1. amorphous 3:1:1 indium-gallium-zinc oxide, H atom (of a hydroxyl; nearest O at 0.992 and 1.63 Å; its O has In at 2.12 Å (which has 7 O), In at 2.18 Å (6 O)) at interstitial H (charge +1; as a hydroxyl; nearest metals In at 2.4 Å, In at 2.8 Å, Zn at 2.8 Å, In at 2.8 Å and In at 2.9 Å): r2SCAN (remark: such values missed their lab check, which had only other elements; a learned potential made the glass) nuclear quadrupole coupling constant C_Q of ²H 0.206 MHz, asymmetry parameter η of the electric field gradient tensor 0.01
2. zircon (ZrSiO4), Si-site vacancy, charge -3, spin 1/2, about Cs symmetry, nucleus: O with 2 Zr at 2.06 to 2.15 Å and 1 O at 2.23 Å, with the most spin: HSE06 (remark: this charge is never the stable one) oxygen-17 hyperfine interaction tensor eigenvalue closest to zero 65.4 MHz, ¹⁷O A-tensor eigenvalue of intermediate magnitude 67.7 MHz, ¹⁷O HFC principal value Aii (greatest in magnitude) -325 MHz, core contribution to the ¹⁷O Fermi contact term 112 MHz